Sc3AgAl3Ge2 (P-62m, hexagonal) by PBEsol → K_0 98 GPa
NbW4 (C2/m) by r2SCAN → mean atomic volume 16.2 Å3/atom
PtHg (P4/mmm), (110) surface, 12.6 Å film by r2SCAN+rVV10 → E_surf 1.30 J m-2
ordered Hg0.5Zn0.5Se (P1, triclinic) by HSE06 → calculated largest energy gap near the Fermi level 0.877 eV, calculated ε(lowest unoccupied) − ε(highest occupied) 0.877 eV